rev-vdW-DF2 run on single Sb atom on free-standing ML 1H-TaS2 with one empty S column (remark: the same calculation in r2SCAN+rVV10 missed its lab check) finished: binding energy (at its deepest site, against the free atom, positive if bound) = 3.32 eV, energy relative to the free atom (at the transition state for passing through) = -2.29 eV, energy relative to bulk Sb (at its deepest site) = -0.40 eV, energy relative to bulk Sb (at the transition state for passing through) = 0.63 eV, energy relative to an adatom on the pristine sheet (at its deepest site) = -0.86 eV, energy relative to an adatom on the pristine sheet (at the transition state for passing through) = 0.17 eV
r2SCAN+rVV10 run on one Al atom on free-standing monolayer 1H-WS2 with O in place of one S of the upper face (remark: this method missed its lab check) finished: binding energy (at its deepest site, against the free atom, positive if bound) = 1.74 eV, energy relative to the free atom (at the transition state for passing through) = 3.03 eV, energy relative to bulk Al (at its deepest site) = 2.00 eV, energy relative to bulk Al (at the transition state for passing through) = 6.76 eV, energy relative to an adatom on the pristine sheet (at its deepest site) = -0.65 eV, energy relative to an adatom on the pristine sheet (at the transition state for passing through) = 4.11 eV
HSE06+rVV10 on r2SCAN+rVV10 geometries run on one Y atom on free-standing pristine monolayer 1H-MoSe2 (remark: the same calculation in r2SCAN+rVV10 missed its lab check) finished: binding energy (at its deepest site, against the free atom, positive if bound) = 2.08 eV, energy relative to the free atom (at the transition state for passing through) = -0.92 eV
rev-vdW-DF2 on r2SCAN+rVV10 geometries run on Sr single atom on freestanding graphene with a one-hexagon pore whose 6 edge atoms are singly passivated by H (remark: the same calculation in r2SCAN+rVV10 missed its lab check) finished: binding energy (at its deepest site, against the free atom, positive if bound) = 1.01 eV, energy relative to the free atom (at the transition state for passing through) = 0.71 eV, energy relative to an adatom on the pristine sheet (at its deepest site) = -0.08 eV, energy relative to an adatom on the pristine sheet (at the transition state for passing through) = 1.64 eV
RPBE on r2SCAN+rVV10 geometries run on single Ta atom on free-standing ML 1H-MoTe2 with one empty Te column (remark: the same calculation in r2SCAN+rVV10 missed its lab check) finished: binding energy (at its deepest site, against the free atom, positive if bound) = 6.00 eV, energy relative to the free atom (at the transition state for passing through) = -5.05 eV, energy relative to an adatom on the pristine sheet (at its deepest site) = -4.33 eV, energy relative to an adatom on the pristine sheet (at the transition state for passing through) = -3.38 eV
RPBE on rescaled r2SCAN geometries run on Cu [Fm-3m], interstitial-substitutional O-S pair (S on the Cu site), 108-site supercell, pair distance 2.64 Å, no shared host neighbors, O coordinated to 5 Cu (remark: not checked against measurements) finished: binding energy (positive if they attract) = 0.253 eV
rev-vdW-DF2 run on one W atom on substrate-free monolayer 1H-TaS2 with an isolated O_S point defect in the top S sublayer (remark: the same calculation in r2SCAN+rVV10 missed its lab check) finished: binding energy (at its deepest site, against the free atom, positive if bound) = 7.46 eV, energy relative to the free atom (at the transition state for passing through) = -4.44 eV, energy relative to bulk W (at its deepest site) = 1.28 eV, energy relative to bulk W (at the transition state for passing through) = 4.30 eV, energy relative to an adatom on the pristine sheet (at its deepest site) = -1.20 eV, energy relative to an adatom on the pristine sheet (at the transition state for passing through) = 1.83 eV
HSE06+rVV10 on r2SCAN+rVV10 geometries run on Ti adatom on free-standing 1L 1H-MoSe2 with a V_Mo + 3V_Se defect complex of adjacent sites, cut from the upper face (remark: the same calculation in r2SCAN+rVV10 missed its lab check) finished: binding energy (at its deepest site, against the free atom, positive if bound) = 6.34 eV, energy relative to the free atom (at the transition state for passing through) = -5.71 eV, energy relative to an adatom on the pristine sheet (at its deepest site) = -4.48 eV, energy relative to an adatom on the pristine sheet (at the transition state for passing through) = -3.85 eV